Computed values

breaking of the silicon-silicon bond in Si(OH)F2-SiH3 (a molecular model of silicon) by the F⁻ ion in water, 1 M etchant, 3 more waters treated explicitly, associative channel by LC-ωPBE-D3(BJ)/SMD//B3LYP-D4 (remark: this method missed its lab check; in ωB97M-V/SMD it lies below a neighboring minimum, so is no barrier from that side) -> Gibbs energy of activation Δ‡G for TS1 measured from the isolated reactants (formation of the Si-F bond, 25 °C) 19.8 kJ/mol
HF-induced splitting of the Si–N bond in a water-solvated silicon nitride cluster (Si(NH2)2F-NHSiH3), 1 M etchant, 2 more waters treated explicitly, associative channel by DLPNO-CCSD(T)/CBS//B3LYP-D4 plus ωB97M-V/SMD solvation (remark: this method missed its lab check; in ωB97M-V/SMD it lies below a neighboring minimum, so is no barrier from that side) -> Gibbs energy of activation Δ‡G for TS1 measured from the isolated reactants (formation of the Si-F bond, 25 °C) 28.6 kJ/mol, free energy of the third activated complex (H transfer) relative to the sum of the individual reactant free energies at 25 °C -26.6 kJ/mol
aqueous Si–N cleavage of the Si(NHSiH3)2F-NHSiH3 cluster model of SiN_x with water as the reactant and H3PO4 as the promoter, 1 M etchant, 3 more waters treated explicitly, associative channel by PBE0-D3(BJ)/SMD//B3LYP-D4 (remark: this method missed its lab check; the vibrations don't confirm a saddle) -> Gibbs energy of activation Δ‡G for TS1 measured from the isolated reactants (formation of the Si-O bond, 25 °C) 41.7 kJ/mol
HO2⁻ oxidation of the germanium–hydrogen bond of Ge(GeH3)F2-H, a cluster representing germanium, in aqueous medium, 3 additional explicit water molecules, 1 M etchant, stepwise oxidation by ωB97M-V/C-PCM//B3LYP-D4 (remark: this method missed its lab check; no saddle was found, so a constrained structure stands in for it) -> Gibbs energy of activation Δ‡G for TS1 measured from the isolated reactants (formation of the Ge-O bond, 25 °C) 22.3 kJ/mol
Ge–Si bond cleavage in Ge(SiH3)2F-SiH3 (a cluster model of SiGe) by HF in aqueous solution, 1 M etchant, 3 more waters treated explicitly, associative channel by ωB97M-V/C-PCM//B3LYP-D4 (remark: this method missed its lab check; in ωB97M-V/SMD it lies below a neighboring minimum, so is no barrier from that side) -> G(TS1) − G(separated reactants) for Ge–F bond formation with H transfer at 25 °C 47.5 kJ/mol
aqueous cleavage of the Si-O bond of Si(CH2Cl)(OH)2-OSiH3 (a cluster model of a low-k film or a silane's monolayer) by water (helped by H3PO4), 1 M etchant, 3 more waters treated explicitly, associative channel by PBE0-D3(BJ)/SMD//B3LYP-D4 (remark: this method missed its lab check; in ωB97M-V/SMD it lies below a neighboring minimum, so is no barrier from that side) -> G(TS1) − G(separated reactants) for Si–O bond formation with H transfer at 25 °C 78.4 kJ/mol, G_rel of transition state 2 (H transfer and Si–O bond rupture, 25 °C, zero at the isolated reactants) 85.0 kJ/mol
F⁻-induced Ge–Si bond scission in the SiGe model cluster GeH(SiH3)(OH)-SiH3 in water, 1 M etchant, +3 explicit H2O, direct reaction, no adduct formed by LC-ωPBE-D3(BJ)/SMD//B3LYP-D4 (remark: this method missed its lab check; no saddle was found, so a constrained structure stands in for it) -> Gibbs free energy of the first transition state (Ge-F bond formation and Ge-Si bond cleavage) relative to the separated reactants at 25 °C 155.9 kJ/mol
the aqueous cleavage of the Si-O bond of SiF3-OSi(CH3)3 (a cluster model of a silylated oxide or low-k film) by acid hydrolysis with H3O⁺, 3 further explicit waters, etchant at 1 mol/L, associative path by LC-ωPBE-D3(BJ)/SMD//B3LYP-D4 (remark: this method missed its lab check; no saddle was found, so a constrained structure stands in for it) -> Gibbs energy of activation Δ‡G for TS1 measured from the isolated reactants (formation of the Si-O bond, 25 °C) 57.4 kJ/mol
Si–O bond cleavage in Si(OH)2F-OSi(OH)3 (a cluster model of SiO2) by HCl in aqueous solution, 3 extra explicit H2O, [preassociated etchant] = 1 M, associative mechanism by ωB97M-V/SMD//B3LYP-D4 (remark: this method missed its lab check; in ωB97M-V/SMD it lies below a neighboring minimum, so is no barrier from that side) -> G(TS1) − G(separated reactants) for Si–Cl bond formation with H transfer at 25 °C 71.6 kJ/mol
oxidation of the SiGe model compound GeH(SiH3)(OH)–H at the Ge–H bond with HO2⁻ in aqueous solution, 3 additional explicit water molecules, 1 M etchant, stepwise oxidation by DLPNO-CCSD(T)/CBS//B3LYP-D4 plus ωB97M-V/SMD solvation (remark: this method missed its lab check; no saddle was found, so a constrained structure stands in for it) -> Gibbs energy of activation Δ‡G for TS1 measured from the isolated reactants (formation of the Ge-O bond, 25 °C) 25.1 kJ/mol
Si(SiH3)3-Br + HF2⁻ (Si-Br cleavage in water, cluster model of halogen-etched Si), 1 M etchant, 3 more waters treated explicitly, associative channel by LC-ωPBE-D3(BJ)/SMD//B3LYP-D4 (remark: this method missed its lab check; no saddle was found, so a constrained structure stands in for it) -> Gibbs energy of activation Δ‡G for TS1 measured from the isolated reactants (formation of the Si-F bond, 25 °C) 32.4 kJ/mol, relative free energy of TS2 at 25 °C (Si-Br cleavage, separated reactants taken as zero) 38.5 kJ/mol
reaction of HF2⁻ with Ge(GeH3)2(OH)-H (a germanium cluster model) in water that breaks the Ge–H bond, 1 M etchant, 3 more waters treated explicitly, associative channel by ωB97M-V/C-PCM//B3LYP-D4 (remark: this method missed its lab check; no saddle was found, so a constrained structure stands in for it) -> Gibbs energy of activation Δ‡G for TS1 measured from the isolated reactants (formation of the Ge-F bond, 25 °C) 63.6 kJ/mol
F⁻-induced Si–O bond scission in the SiO2 model cluster Si(OSiH3)F2-OSiH3 in water, 1 M etchant, 3 more waters treated explicitly, associative channel by ωB97M-V/C-PCM//B3LYP-D4 (remark: this method missed its lab check; in ωB97M-V/SMD it lies below a neighboring minimum, so is no barrier from that side) -> Gibbs energy of activation Δ‡G for TS1 measured from the isolated reactants (formation of the Si-F bond, 25 °C) 23.7 kJ/mol
splitting of the silicon–chlorine bond of SiH2(SiH3)–Cl (a cluster mimicking silicon etched with a halogen) by solvent water with assistance from HF, 1 M etchant, 3 more waters treated explicitly, associative channel by ωB97M-V/SMD//B3LYP-D4 (remark: this method missed its lab check; no saddle was found, so a constrained structure stands in for it) -> Gibbs energy of activation Δ‡G for TS1 measured from the isolated reactants (formation of the Si-O bond, 25 °C) 33.5 kJ/mol
neutral aqueous hydrolysis of Ge(OGeH3)(OH)2–OGeH3 (a cluster mimicking GeO2) at the Ge–O bond, extra explicit H2O: 3, medium: pure water, mechanism: associative by ωB97M-V/C-PCM//B3LYP-D4 (remark: this method missed its lab check; in ωB97M-V/SMD it lies below a neighboring minimum, so is no barrier from that side) -> Gibbs energy of activation Δ‡G for TS1 measured from the isolated reactants (formation of the Ge-O bond, 25 °C) 33.1 kJ/mol, ΔG(TS2, 2 H transfers) vs. separated reactants at 25 °C 63.4 kJ/mol, free energy of the third activated complex (H transfer) relative to the sum of the individual reactant free energies at 25 °C 55.3 kJ/mol
W–O bond cleavage in WO2(OH)-OWO2OH (a cluster model of WO3) by HF in aqueous solution, 3 additional explicit waters, etchant concentration 1 mol/L, via initial coordination of the entering group to the metal by ωB97M-V/SMD//B3LYP-D4 (remark: this method missed its lab check; in ωB97M-V/SMD it lies below a neighboring minimum, so is no barrier from that side; includes the metal's uptake of water; the metal may hold too few waters; forms with a further bridge, which can be much lower, were left out) -> Gibbs energy of activation Δ‡G for TS1 measured from the isolated reactants (formation of the W-F bond, 25 °C) -15.1 kJ/mol